Si-O bond breaking by H₂PO₄⁻(aq) in SiO₂ modeled as a Si(OH)F₂-OSiH₃ cluster (3 additional explicit H₂O, etchant at 1 mol L⁻¹, associative reaction path) was studied in ωB97M-V/SMD//B3LYP-D4 (remark: this method missed its lab check), where its Gibbs energy barrier at 25 °C (largest rise from the reactants or any minimum reached first) equals 37.8 kJ/mol, its log10 of the Eyring rate per bond in s⁻¹ (25 °C, 1 mol/L of etchant) equals 6.2 and its log10 of the second-order Eyring rate constant per bond in L mol⁻¹ s⁻¹ (25 °C, dilute limit) equals 6.5. Within LC-ωPBE-D3(BJ)/SMD//B3LYP-D4, the aqueous cleavage of the Si-O bond of Si(OH)3-OCH3 (a cluster model of deposited SiO2) by OH⁻ (3 further explicit waters, etchant at 1 mol/L, associative path) (remark: this method missed its lab check) is found to have a Gibbs energy barrier at 25 °C (largest rise from the reactants or any minimum reached first) of 49.2 kJ/mol and a log10 of the Eyring rate per bond in s⁻¹ (25 °C, 1 mol/L of etchant) of 4.2. Within LC-ωPBE-D3(BJ)/SMD//B3LYP-D4, the silicon nitride wet-etch step in which water, aided by H₃PO₄, cleaves the Si-N bond of the model cluster Si(OH)₃-N(SiH₃)₂ in aqueous solution (3 additional explicit H₂O, etchant at 1 mol L⁻¹, associative reaction path) (remark: this method missed its lab check; ωB97M-V's Si-N barriers are far below those from measured etch rates) is found to have a Gibbs energy barrier at 25 °C (largest rise from the reactants or any minimum reached first) of 79.0 kJ/mol and a log10 of the Eyring rate per bond in s⁻¹ (25 °C, 1 mol/L of etchant) of -1.0. Within ωB97M-V/C-PCM//B3LYP-D4, the aqueous cleavage of the Si-O bond of C6H18O3Si3 (SMILES C[Si]1(C)O[Si](C)(C)[O:2][Si:1](C)(C)O1, between its mapped atoms) by OH⁻ (3 additional explicit H₂O, etchant at 1 mol L⁻¹, associative reaction path) (remark: this method missed its lab check) is found to have a Gibbs energy barrier at 25 °C (largest rise from the reactants or any minimum reached first) of 71.4 kJ/mol and a log10 of the Eyring rate per bond in s⁻¹ (25 °C, 1 mol/L of etchant) of 0.3. Within PBE0-D3(BJ)/SMD//B3LYP-D4, the aqueous cleavage of the Si-N bond of Si(NH2)2(OH)-NH2 (a cluster model of silicon nitride) by HF (3 further explicit waters, etchant at 1 mol/L, an alternative to the lowest path found, associative path) (remark: this method missed its lab check; ωB97M-V's Si-N barriers are far below those from measured etch rates) is found to have a Gibbs energy barrier at 25 °C (largest rise from the reactants or any minimum reached first) of 29.9 kJ/mol. Within r2SCAN-D4/SMD//B3LYP-D4, the aqueous cleavage of the Si-N bond of Si(NH2)F2-NHSiH3 (a cluster model of silicon nitride) by F⁻ (3 further explicit waters, etchant at 1 mol/L, an alternative to the lowest path found, associative path) (remark: this method missed its lab check; ωB97M-V's Si-N barriers are far below those from measured etch rates) is found to have a Gibbs energy barrier at 25 °C (largest rise from the reactants or any minimum reached first) of 63.3 kJ/mol. Within LC-ωPBE-D3(BJ)/SMD//B3LYP-D4, the aqueous cleavage of the Si-O bond of Si(OH)3-OAl(OH)2(H2O) (a cluster model of a silicate of Al) by OH⁻ (3 further explicit waters, etchant at 1 mol/L, an alternative to the lowest path found, associative path) (remark: this method missed its lab check; the metal has fewer neighbors than in many solids, so may react far more easily than its film; the metal may hold too few waters; forms with a further bridge, which can be much lower, were left out) is found to have a Gibbs energy barrier at 25 °C (largest rise from the reactants or any minimum reached first) of 110.9 kJ/mol. Within ωB97M-V/SMD//B3LYP-D4, In-N bond breaking by OH⁻(aq) in InN modeled as an In(OH)F(H₂O)-NHIn(OH)₂(H₂O) cluster (1 M etchant, +3 explicit H2O, hydrolytic cleavage) (remark: this method missed its lab check; the metal has fewer neighbors than in many solids, so may react far more easily than its film; the metal may hold too few waters; ωB97M-V's barriers on metals are below measured ones; forms with a further bridge, which can be much lower, were left out) is found to have a Gibbs energy barrier at 25 °C (largest rise from the reactants or any minimum reached first) of 60.4 kJ/mol and a log10 of the Eyring rate per bond in s⁻¹ (25 °C, 1 mol/L of etchant) of 2.2. the aqueous reaction Si(NH₂)₃-N(SiH₃)₂ + H₂PO₄⁻ (Si–N scission, SiN_x cluster model) (3 additional explicit H₂O, etchant at 1 mol L⁻¹, associative reaction path) was studied in ωB97M-V/C-PCM//B3LYP-D4 (remark: this method missed its lab check; probably overstates the barrier, as another protonated group would leave first; ωB97M-V's Si-N barriers are far below those from measured etch rates), where its Gibbs energy barrier at 25 °C (largest rise from the reactants or any minimum reached first, even off the path) equals 50.8 kJ/mol and its log10 of the Eyring rate per bond in s⁻¹ (25 °C, 1 mol/L of etchant) equals 3.9. Within LC-ωPBE-D3(BJ)/SMD//B3LYP-D4, the aqueous cleavage of the Si-O bond of Si(OH)2-O in the ring Si(OH)2O(Si(OH)2O)2 (a cluster model of strained SiO2) by HF with H3O⁺ (with 3 extra water molecules treated explicitly, 1 mol L⁻¹ preassembled etchant, via an associative pathway) (remark: this method missed its lab check) is found to have a Gibbs energy barrier at 25 °C (largest rise from the reactants or any minimum reached first) of 53.5 kJ/mol and a log10 of the Eyring rate per bond in s⁻¹ (25 °C, 1 mol/L of preassociated etchant) of 3.4. Within ωB97M-V/C-PCM//B3LYP-D4, the aqueous Zr–O cleavage reaction between NH₂OH (reacting at its O site) and Zr(OH)₃-OZr(OH)₃ (a molecular model of ZrO₂) (adduct-free direct pathway, 1 M etchant, 3 added explicit waters) (remark: this method missed its lab check; the metal has fewer neighbors than in many solids, so may react far more easily than its film; the metal may hold too few waters; ωB97M-V's barriers on metals are below measured ones; forms with a further bridge, which can be much lower, were left out) is found to have a Gibbs energy barrier at 25 °C (largest rise from the reactants or any minimum reached first) of 68.5 kJ/mol and a log10 of the Eyring rate per bond in s⁻¹ (25 °C, 1 mol/L of etchant) of 0.8. Within LC-ωPBE-D3(BJ)/SMD//B3LYP-D4, aqueous Si-O scission with H₂O₂ as the etching species (no O-O cleavage, Si(OSiH₃)₂(OH)-OSiH₃ cluster for SiO₂) (3 additional explicit H₂O, etchant at 1 mol L⁻¹, associative reaction path) (remark: this method missed its lab check) is found to have a Gibbs energy barrier at 25 °C (largest rise from the reactants or any minimum reached first) of 92.3 kJ/mol and a log10 of the Eyring rate per bond in s⁻¹ (25 °C, 1 mol/L of etchant) of -3.4. Within ωB97M-V/C-PCM//B3LYP-D4, Ge-O bond breaking by HF₂⁻(aq) in GeO₂ modeled as a GeCl(OH)₂-OGeH₃ cluster (3 additional explicit H₂O, etchant at 1 mol L⁻¹, associative reaction path) (remark: this method missed its lab check) is found to have a Gibbs energy barrier at 25 °C (largest rise from the reactants or any minimum reached first) of 43.6 kJ/mol and a log10 of the Eyring rate per bond in s⁻¹ (25 °C, 1 mol/L of etchant) of 5.2. Within LC-ωPBE-D3(BJ)/SMD//B3LYP-D4, the aqueous cleavage of the Ge-Ge bond of Ge(GeH3)(OH)2-GeH3 (a cluster model of germanium) by HF with HCl (with 3 extra water molecules treated explicitly, 1 mol L⁻¹ preassembled etchant, via an associative pathway) (remark: this method missed its lab check; ωB97M-V's barriers for Ge and SiGe are far above those from measured etch rates) is found to have a Gibbs energy barrier at 25 °C (largest rise from the reactants or any minimum reached first) of 157.9 kJ/mol and a log10 of the Eyring rate per bond in s⁻¹ (25 °C, 1 mol/L of preassociated etchant) of -14.9. the aqueous cleavage of the Y-O bond of Y(OH)F(H2O)-OY(OH)2(H2O) (a cluster model of Y2O3) by HF with H3O⁺ (3 further explicit waters, etchant at 1 mol/L, its parts already together, a path on which the metal first binds the new group) was studied in ωB97M-V/C-PCM//B3LYP-D4 (remark: this method missed its lab check; rough, as its top isn't a saddle; the metal has fewer neighbors than in many solids, so may react far more easily than its film; the metal may hold too few waters; ωB97M-V's barriers on metals are below measured ones; forms with a further bridge, which can be much lower, were left out), where its Gibbs energy barrier at 25 °C (largest rise from the reactants or any minimum reached first) equals 71.2 kJ/mol and its log10 of the Eyring rate per bond in s⁻¹ (25 °C, 1 mol/L of preassociated etchant) equals 0.3. Within DLPNO-CCSD(T)/CBS//B3LYP-D4 plus ωB97M-V/SMD solvation, the oxidative attack of H₂O₂ on the Si–Sn bond of the SiH₃–SnH₃ cluster model of SiGeSn in water (pathway other than the lowest located, oxidation via two or more elementary steps, 3 additional waters treated explicitly, 1 molar etchant) (remark: this method missed its lab check) is found to have a Gibbs energy barrier at 25 °C (largest rise from the reactants or any minimum reached first) of 128.8 kJ/mol. Within ωB97M-V/C-PCM//B3LYP-D4, aqueous-phase oxidation by peroxyacetic acid of the Si-Si bond in silicon modeled as a Si(OH)F₂-SiH₃ cluster (3 additional explicit water molecules, 1 M etchant, stepwise oxidation) (remark: this method missed its lab check) is found to have a Gibbs energy barrier at 25 °C (largest rise from the reactants or any minimum reached first) of 68.0 kJ/mol and a log10 of the Eyring rate per bond in s⁻¹ (25 °C, 1 mol/L of etchant) of 0.9. Within PBE0-D3(BJ)/SMD//B3LYP-D4, F⁻-mediated splitting of SiHF₂-GeH₃ (SiGe model cluster) at its Si–Ge bond under aqueous conditions (3 additional explicit water molecules, 1 M etchant, associative pathway, not the lowest path found) (remark: this method missed its lab check; rough, as a constrained structure stands in for a saddle; ωB97M-V's barriers for Ge and SiGe are far above those from measured etch rates) is found to have a Gibbs energy barrier at 25 °C (largest rise from the reactants or any minimum reached first) of 48.7 kJ/mol. the aqueous cleavage of the Si-H bond of Si(SiH3)(CH3)(OH)-H (a cluster model of silicon with carbon) by F⁻ (3 additional explicit water molecules, 1 M etchant, associative pathway, not the lowest path found) was studied in ωB97M-V/C-PCM//B3LYP-D4 (remark: this method missed its lab check), where its Gibbs energy barrier at 25 °C (largest rise from the reactants or any minimum reached first) equals 77.9 kJ/mol. the aqueous oxidation of the Si-P bond of SiH2(OH)-PH2 (a cluster model of phosphorus-doped silicon) by peracetic acid (pathway other than the lowest located, oxidation via two or more elementary steps, 3 additional waters treated explicitly, 1 molar etchant) was studied in ωB97M-V/SMD//B3LYP-D4 (remark: this method missed its lab check), where its Gibbs energy barrier at 25 °C (largest rise from the reactants or any minimum reached first) equals 93.9 kJ/mol. Ge-O bond breaking by H2O in the water-solvated Ge(OH)₃-OGeH₃ cluster model of GeO₂ (associative route in pure H₂O, 3 explicit waters in addition to the reactants) was studied in PBE0-D3(BJ)/SMD//B3LYP-D4 (remark: this method missed its lab check), where its Gibbs energy barrier at 25 °C (largest rise from the reactants or any minimum reached first) equals 61.9 kJ/mol and its log10 of the Eyring rate per bond in s⁻¹ (25 °C, in pure water) equals 1.9. the aqueous cleavage of the Si-H bond of SiF3-H by OH⁻ (3 further explicit waters, etchant at 1 mol/L, an alternative to the lowest path found, associative path) was studied in ωB97M-V/SMD//B3LYP-D4 (remark: this method missed its lab check; rough, as a constrained structure stands in for a saddle), where its Gibbs energy barrier at 25 °C (largest rise from the reactants or any minimum reached first) equals 97.8 kJ/mol. Si-O bond breaking by HF₂⁻(aq) in SiO₂ modeled as a SiF₃-OSiH₃ cluster (3 additional explicit water molecules, 1 M etchant, associative pathway, not the lowest path found) was studied in DLPNO-CCSD(T)/CBS//B3LYP-D4 plus ωB97M-V/SMD solvation (remark: this method missed its lab check; rough, as a constrained structure stands in for a saddle), where its Gibbs energy barrier at 25 °C (largest rise from the reactants or any minimum reached first) equals 38.9 kJ/mol. the aqueous cleavage of the In-O bond of In(OH)2(H2O)-OZn(OH)(H2O)2 (a cluster model of an oxide of In, Ga, Zn or Sn, such as IGZO or ITO) by HF with H3O⁺ (3 additional explicit water molecules, 1 M preassociated etchant, incoming ligand binds to the metal first) was studied in r2SCAN-D4/SMD//B3LYP-D4 (remark: this method missed its lab check; the metal has fewer neighbors than in many solids, so may react far more easily than its film; the metal may hold too few waters; ωB97M-V's barriers on metals are below measured ones; forms with a further bridge, which can be much lower, were left out), where its Gibbs energy barrier at 25 °C (largest rise from the reactants or any minimum reached first) equals 39.9 kJ/mol and its log10 of the Eyring rate per bond in s⁻¹ (25 °C, 1 mol/L of preassociated etchant) equals 5.8.